First-principles data

With vdW-DF3-opt1, we obtain for MgZnIn2F6 (Fm-3m) an average electron effective mass of 0.43 m₀.